Formula  System  Functional  Remark  Result
pristine GaN(10-10)  O atom (bonded to 2 O) of intact adsorbed O3, adsorption density 1.01 nm⁻²  r2SCAN ΔSCF on r2SCAN+rVV10 geometries  not checked against measurements; at best metastable, as a reacted form is lower  initial-state part of the O 1s shift (relative to O bonded to 2 O in gaseous O3) -5.57 eV
amorphous Al2O3 on an amorphous InGaZnO4 substrate  O atom (bonded to 1 H at 0.98 Å, 1 Zn at 1.96 Å and 1 Ga at 1.99 Å; bonded to the added H; 1.7 Å into the amorphous InGaZnO4 from the interface) at Cu on Ga's site with added H (charge 0; spin moment 1 μB; 1.5 Å into the amorphous InGaZnO4 from the interface) in a stack  PBEsol ΔSCF on HSE06 geometries  atoms' shifts narrowly missed their lab check; one small model of the interface; includes a wider rearrangement of the stack  initial-state part of the O 1s shift (relative to the same atom without the defect) 1.39 eV; final-state (screening) part of the O 1s shift (relative to the same atom without the defect) 0.57 eV
α-cristobalite SiO2(101) with 4.9 single silanols per nm²  O atom (in C3H9O5Si; bonded to O and C) of the adsorbed product of the step O-SiMe(OMe)2* + O3 → O-Si(OMe)2(OOOMe)* (earlier: SiMe(OMe)3 binds at O-H and loses OMe as MeOH), coverage 0.61 per nm²  r2SCAN ΔSCF on r2SCAN+rVV10 geometries  not checked against measurements; the product may have lower forms  initial-state part of the O 1s shift (relative to O bonded to O in gaseous O3) -0.45 eV
pristine TiN(100)  O atom (bonded to S) of intact adsorbed MeSO3H, adsorption density 0.86 nm⁻²  r2SCAN ΔSCF on r2SCAN+rVV10 geometries  not checked against measurements; at best metastable, as a reacted form is lower  initial-state part of the O 1s shift (relative to O bonded to S in gaseous MeSO3H, 1.43 Å from its heavy neighbour, after adding the adsorbate-free surface's work function) 0.84 eV